Calculated properties

Q: What does r²SCAN+rVV10 give for stannite Cu2ZnSiTe4 in I-42m?
A: The volume per atom is 26 Å³/atom.